With PBEsol, we obtain for Mn4OsGa in C2/m, no. 12 (remark: doubtful) a net magnetization of 0.33 μ_B/atom. Calculations on CrAu3 in Pm-3m, no. 221 (+2% biaxial strain in the (001) plane) with TM yield a net magnetization of 1.12 μ_B/atom. Calculations on MnNiGe in P6_3/mmc, no. 194 (spins up-down-up-down) with WC yield a net magnetization of 0.00 μ_B/atom. With PBEsol, we obtain for WFe3Ni4 in I4/mmm, no. 139 (at 2 GPa) a net magnetization of 0.87 μ_B/atom. With r2SCAN, we obtain for BaFeGeO6 in P312, no. 149 (on the lattice of BaRuGeO6) a net magnetization of 0.22 μ_B/atom. With LDA, we obtain for Ba2CoPtN in P4/mmm a net magnetization of 0.00 μ_B/atom. Calculations on MnPtZn2 in I4/mmm (at 3 GPa) with r²SCAN+rVV10 yield a net magnetization of 0.95 μ_B/atom. Calculations on TiCo5 in Cm (+0.75% biaxial strain in the (010) plane) with PBEsol yield a net magnetization of 0.86 μ_B/atom. With v2-sregTM, we obtain for FeCoPt2 in P4/mmm, no. 123 (on the lattice of MoCoPt2) a net magnetization of 1.43 μ_B/atom. Calculations on CrFe5Pd2 in I4/mmm, no. 139 with v2-sregTM (remark: doubtful) yield a net magnetization of 1.02 μ_B/atom. With r2SCAN, we obtain for Co4CuAg in P4/mmm a net magnetization of 1.20 μ_B/atom. Calculations on Fe6ZnSi in R-3m, no. 166 with r2SCAN yield a net magnetization of 1.84 μ_B/atom. With LDA, we obtain for Cu2Sb-type manganese aluminum germanide in P4/nmm, no. 129 (-0.5% uniaxial strain along [100]) a net magnetization of 0.66 μ_B/atom. Experimentally, unstrained MnAlGe (Cu2Sb type, P4/nmm) has a saturation moment per atom of 0.567 μB. Calculations on Zr2PdMn3Al2 in P3m1, no. 156 with LDA yield a net magnetization of 1.03 μ_B/atom. Calculations on Co2Cu in P2/m with EV93 yield a net magnetization of 1.12 μ_B/atom. Calculations on CrInTe4 in P2/m, no. 10 with PBEsol yield a net magnetization of 0.00 μ_B/atom.